First-principles data

Formula  Symmetry  Functional  Main component V_zz of the EFG tensor at Ag [×10²¹ V/m²]  Electric field gradient asymmetry η at the silver nucleus  Main component V_zz of the EFG tensor at Al [×10²¹ V/m²]  Electric field gradient asymmetry η at the aluminum nucleus  Al quadrupolar coupling magnitude [MHz]  Highest NQR transition frequency for Al [MHz]
tetragonal AgAlBr4  P-42c, tetragonal  r2SCAN+rVV10  -0.39  0.00  -0.63  0.12  2.23  0.668